Calculated properties

KAuS (100) surface (Cmcm), 9.4 Å film | r2SCAN+D4 | surface energy: 0.30 J/m2
PdNiGe2 (100) surface (Pmn21), 5.2 Å film | PBEsol | surface energy: 1.39 J/m2
In2B (001) surface (Pnnm), 3.8 Å film | PBE+D4 (remark: doubtful: it includes the strain energy of another functional's geometry) | surface energy: 0.78 J/m2
NbMo2 (Fmmm), (010) surface, 6.8 Å film | PBEsol | surface energy: 2.99 J/m2
hcp Pb (0001) surface (P63/mmc), 8.7 Å film | PET-OMat-S (machine-learned potential) | surface energy: 0.27 J/m2; vs measured: Pb (Fm-3m): mean surface energy = 0.62 J/m² (high temperature, printed temperature unit doubtful)
Ni2AgSn (110) surface (Fm-3m), 4.3 Å film | PBEsol | surface energy: 1.21 J/m2
sinoite (Si2N2O), (110) slab, 9.4 Å film | PBEsol | surface energy: 1.95 J/m2
K3GaP2 (110) surface (C2/c), 7.3 Å film | optB88-vdW (remark: doubtful: it includes the strain energy of another functional's geometry) | surface energy: 0.30 J/m2
Mo2SiGe (100) surface (P21), 14.8 Å film | r2SCAN | surface energy: 1.93 J/m2
rock-salt AlN (110) surface, 8.6 Å film | SevenNet-l3i5 (machine-learned potential) | surface energy: 3.03 J/m2
Sc2O3 (R-3), (11-20) surface, 5.4 Å film | PBEsol | surface energy: 1.30 J/m2
NaLiGa2Te4 (100) surface (I-4), 10.1 Å film | r2SCAN (remark: doubtful: it includes the strain energy of another functional's geometry) | surface energy: 0.36 J/m2
CuPt-ordered InGaSb2 (11-20) surface (R3m), 8.9 Å film | MACE-MPA-0 (machine-learned potential) | surface energy: 0.38 J/m2
InAlNSb (11-20) surface (P3m1), 5.8 Å film | WC | surface energy: 0.48 J/m2
SnGe4SeTe4 (11-20) surface (R3m), 6.3 Å film | PET-OMAD-S (machine-learned potential) | surface energy: 0.50 J/m2
rock-salt CsCl (110) surface (Fm-3m), 7.3 Å film | PET-MAD-S 1.6 (machine-learned potential) | surface energy: 0.24 J/m2
C40 TaSi2 (0001) surface (P6422), 10.9 Å film | r2SCAN+rVV10 (remark: doubtful: it includes the strain energy of another functional's geometry) | surface energy: 2.77 J/m2
monoclinic GaAlO3 (100) surface (C2/m), 17.3 Å film | MACE-MPA-0 (machine-learned potential) | surface energy: 0.63 J/m2
α-AuTi3 (Pm-3m), (111) surface, 11.6 Å film | PBEsol | surface energy: 2.02 J/m2
LaB6 (110) surface (Pm-3m), 8.8 Å film | LDA (remark: doubtful: it includes the strain energy of another functional's geometry) | surface energy: 3.19 J/m2
B20 NiSi (001) surface (P213), 8.9 Å film | r2SCAN | surface energy: 0.90 J/m2
D023 ZrAl3 (I4/mmm), (100) surface, 10.0 Å film | EAM (force field) | surface energy: 1.03 J/m2
Ni3Fe (I4/mmm), (100) surface, 5.2 Å film | MEAM (force field) | surface energy: 2.13 J/m2
tetragonal YOCl (100) surface (P4/nmm), 9.8 Å film | LDA (remark: doubtful: it includes the strain energy of another functional's geometry) | surface energy: 1.10 J/m2